First-principles data

Task: estimate the PBE0-D3(BJ)//ωB97X-D3(BJ) result for the ionizing electron–RuCl₂(CO) collision in the gas phase that yields the RuCl₂ cation, a neutral CO fragment and 2 free electrons (remark: not checked against measurements).
Answer: thermochemical threshold at 0 K 11.10 eV

Task: estimate the r2SCAN-D4//ωB97X-D3(BJ) result for the dipolar dissociation (DD) channel e⁻ + Hf(GeH₃)Cl₃ → Cl⁻ + [Hf(GeH₃)Cl₂]⁺ + e⁻ (gas phase) (remark: not checked against measurements).
Answer: thermochemical threshold at 0 K 9.24 eV

Task: estimate the r2SCAN-D4//ωB97X-D3(BJ) result for the gas-phase dissociative ionization e⁻ + Si(vinyl)Cl → SiCl⁺ + C2H3 + 2 e⁻ (remark: not checked against measurements).
Answer: thermochemical threshold at 0 K 10.84 eV

Task: estimate the PBE0-D3(BJ)//ωB97X-D3(BJ) result for the gas-phase dissociative ionization e⁻ + CF3CH2OCF2CHF2 → CF3CH2OCF2⁺ + CHF2 + 2 e⁻ (parent molecule: 1,1,2,2-tetrafluoroethyl 2,2,2-trifluoroethyl ether).
Answer: thermochemical threshold at 0 K 11.41 eV

Task: estimate the PBE0-D3(BJ)//ωB97X-D3(BJ) result for the gas-phase dissociative ionization e⁻ + CH2tBu → tBu + CH2⁺ + 2 e⁻ (parent molecule: neopentyl radical) (remark: not checked against measurements).
Answer: thermochemical threshold at 0 K 14.38 eV

Q: What does ωB97M-V//ωB97X-D3(BJ) give for the gas-phase dissociative ionization e⁻ + Ru(EtCp)Me → RuMe⁺ + EtCp + 2 e⁻ (remark: not checked against measurements; a ground state's spin is unsure)?
A: The thermochemical threshold at 0 K is 11.40 eV.

Task: estimate the ωB97M-V//ωB97X-D3(BJ) result for the gas-phase dissociative ionization e⁻ + HfCl(NMe2)3 → Hf(NMe2)3⁺ + Cl + 2 e⁻ (remark: not checked against measurements).
Answer: thermochemical threshold at 0 K 10.97 eV

Q: What does r2SCAN-D4//ωB97X-D3(BJ) give for the gas-phase ion-pair formation e⁻ + 1,2,4,5-C6H2F4 → C6H2F3⁺ (SMILES Fc1[c]cc(F)c(F)c1) + F⁻ + e⁻ (parent molecule: 1,2,4,5-tetrafluorobenzene) (remark: not checked against measurements)?
A: The thermochemical threshold at 0 K is 10.93 eV.

Q: What does B2GP-PLYP-D3(BJ)//ωB97X-D3(BJ) give for the gas-phase dissociative ionization e⁻ + Hf(NMe2)3(OiPr) → Hf(NMe2)2(OiPr) + NMe2⁺ + 2 e⁻ (remark: not checked against measurements; a ground state's spin is unsure; the ion is taken intact, though it has a lower isomer)?
A: The thermochemical threshold at 0 K is 12.96 eV.

Task: estimate the B2GP-PLYP-D3(BJ)//ωB97X-D3(BJ) result for the gas-phase dissociative ionization e⁻ + ZnMe(CH2SiMe3) → Zn(CH2SiMe3) + CH3⁺ + 2 e⁻ (remark: not checked against measurements).
Answer: thermochemical threshold at 0 K 12.84 eV

Q: What does PBE0-D3(BJ)//ωB97X-D3(BJ) give for the gas-phase dissociative ionization e⁻ + SnClBr2 → SnClBr + Br⁺ + 2 e⁻ (remark: not checked against measurements)?
A: The thermochemical threshold at 0 K is 13.24 eV.

Task: estimate the ωB97M-V//ωB97X-D3(BJ) result for the polar dissociation of an isolated V(O)H₃ molecule by electron impact to isomerized VH₃⁺ and O⁻ (remark: not checked against measurements; unsure, as CCSD(T) disagrees).
Answer: thermochemical threshold at 0 K 11.20 eV

Q: What does r2SCAN-D4//ωB97X-D3(BJ) give for the gas-phase DEA pathway of RhH(CO)₄ with RhH(CO)₃⁻ as the ionic fragment and CO as the neutral fragment (remark: not checked against measurements)?
A: The thermochemical threshold at 0 K is -0.52 eV.

Q: What does r2SCAN-D4//ωB97X-D3(BJ) give for the gas-phase ion-pair formation e⁻ + Co(CO)2(NO)(N2) → Co(CO)2(N2)⁺ + NO⁻ + e⁻ (remark: not checked against measurements)?
A: The thermochemical threshold at 0 K is 9.62 eV.

Task: estimate the PBE0-D3(BJ)//ωB97X-D3(BJ) result for the gas-phase ion-pair formation e⁻ + PhNHMe → Ph⁻ + NHMe⁺ (rearranged) + e⁻ (parent molecule: N-methylaniline) (remark: not checked against measurements).
Answer: thermochemical threshold at 0 K 9.39 eV

Q: What does CCSD(T)//ωB97X-D3(BJ) give for the gas-phase electron-impact dissociative ionization SF₃Cl + e⁻ → F⁺ + SF₂Cl + 2e⁻ (remark: not checked against measurements)?
A: The thermochemical threshold at 0 K is 21.09 eV.